Computed values

[DFT-HSE06] TaZn7 (#225): DOS within ~0.4 eV of EF = 0.253 states/eV per atom
[r2SCAN+D3(BJ)+SOC] Ba4O10Sc3 (#139), Sr-on-Ba substitution (SrBa) (12-fold site), 1 in 8: DOS within ~0.4 eV of EF = 0.959 states/eV per atom
[DFT-PBEsol] NbPd6Sc (#123), neutral Nb vacancy (VNb), 32-atom cell: DOS within ~0.4 eV of EF = 0.542 states/eV per atom
[DFT-HSE06] Co5Si3 (#193), neutral Si vacancy (VSi), 32-atom cell: DOS within ~0.4 eV of EF = 0.152 states/eV per atom, spin polarisation of the electronic states near the Fermi level = 26.57 %, net spin magnetic moment per cell = 26.04 μ_B, maximum local spin moment = 1.931 μ_B
[DFT-r2SCAN] Fe2MnTi3 (#123), neutral Mn on the Fe site (MnFe), 24-atom cell (remark: doubtful): DOS within ~0.4 eV of EF = 0.497 states/eV per atom, spin polarisation of the electronic states near the Fermi level = -51.82 %, maximum local spin moment = 1.798 μ_B
[DFT-r2SCAN] Al4CoIrRh (#38): DOS within ~0.4 eV of EF = 0.385 states/eV per atom
[DFT-r2SCAN] Hf2IrMn (#225): DOS within ~0.4 eV of EF = 0.205 states/eV per atom
[DFT-HSE06] Co2FeSi (Fm-3m), Ru substituting for Co, 1 in 16: DOS within ~0.4 eV of EF = 0.104 states/eV per atom, spin polarisation of the electronic states near the Fermi level = 99.85 %, maximum local spin moment = 3.316 μ_B
[DFT-r2SCAN] TaPt (Pmma), neutral Pt-on-Ta antisite (site 1 of 2), 24-atom cell: DOS within ~0.4 eV of EF = 0.583 states/eV per atom
[TM] Ca2CuPt3 (#166), neutral Ca vacancy (VCa), 24-atom cell: DOS within ~0.4 eV of EF = 0.491 states/eV per atom
[DFT-HSE06] Al3IrTi2 (#194), Ag-on-Ir substitution (AgIr), 1 in 6: DOS within ~0.4 eV of EF = 0.338 states/eV per atom, spin polarisation of the electronic states near the Fermi level = 19.79 %, maximum local spin moment = 1.178 μ_B
[DFT-r2SCAN] Au8Ti (#139), neutral Au vacancy (VAu) (next to 11 Au and 1 Ti), 27-atom cell: DOS within ~0.4 eV of EF = 0.649 states/eV per atom